Calculated properties

[optB88-vdW] CaWO4 (space group I41/a), +1% uniaxial strain along [001]: energy relative to the unstrained cell = 0.429 meV/atom, uniaxial stress, positive in tension = 1.041 GPa
[PET-MAD-S 1.6 (machine-learned potential)] CdSe (space group R3m), -2% uniaxial strain along [1-100]: energy relative to the unstrained cell = 1.607 meV/atom, uniaxial stress, positive in tension = -0.857 GPa
[DFT (PBEsol)] CdCN2 (space group R-3m), +3% biaxial strain in the (11-20) plane: energy relative to the unstrained cell = 13.29 meV/atom, mean in-plane stress, positive in tension = 5.454 GPa
[r2SCAN meta-GGA] Mg2Cd3S5 (space group Imm2), +1% biaxial strain in the (100) plane: energy relative to the unstrained cell = 1.421 meV/atom, mean in-plane stress, positive in tension = 0.938 GPa
[r2SCAN+D3(BJ)-ATM] ordered Sc0.25Ga0.25Al0.5N (space group P3m1), -1% uniaxial strain along [0001]: energy relative to the unstrained cell = 0.936 meV/atom, uniaxial stress, positive in tension = -2.561 GPa
[rVV10] Bi2Cu2O2SSe (space group P4mm), -1.2% uniaxial strain along [001]: energy relative to the unstrained cell = 0.479 meV/atom, uniaxial stress, positive in tension = -0.722 GPa
[r2SCAN meta-GGA] InY2RbS4 (space group P-6m2), +1% biaxial strain in the (11-20) plane: energy relative to the unstrained cell = 1.529 meV/atom, mean in-plane stress, positive in tension = 0.914 GPa
[N12] ZrRuTe (space group F-43m), +2.4% uniaxial strain along [111], other dimensions held: energy relative to the unstrained cell = 8.314 meV/atom, uniaxial stress, positive in tension = 5.545 GPa
[PET-MAD-S 1.6 (machine-learned potential)] ZnIrLa (space group P-6m2), +2.4% uniaxial strain along [1-100], other dimensions held: energy relative to the unstrained cell = 4.041 meV/atom, uniaxial stress, positive in tension = 2.367 GPa
[WC] B3 BeS, +1% biaxial strain in the (111) plane: energy relative to the unstrained cell = 1.803 meV/atom, mean in-plane stress, positive in tension = 2.227 GPa
[GFN1-xTB (tight binding)] wurtzite SiC, +2.4% uniaxial strain along [1-100], other dimensions held: energy relative to the unstrained cell = 7.813 meV/atom, uniaxial stress, positive in tension = 9.081 GPa
[PET-OMat-S (machine-learned potential)] Zn6CdS7 (space group R3m), +3.6% shear strain between [11-20] and [0001]: energy relative to the unstrained cell = 2.286 meV/atom, shear stress = 0.967 GPa